With the study of adsorption in HSE06+D4 (starting from r2SCAN's structures), we obtain for a (010) slab of Y2Se3 (diyttrium triselenide) (space group Fddd) an energy of adsorption of oxygen from D4-corrected HSE06 of 1.02 eV, an energy of adsorption of sulfur from D4-corrected HSE06 of -0.35 eV and a ΔE_O* − ΔE_S* at the HSE06-D4 level of 1.37 eV. With r²SCAN, we obtain for Rb7LiSi8 (space group Pa-3) a modulus of rigidity (G) of 9 GPa and a Young's modulus of 22 GPa.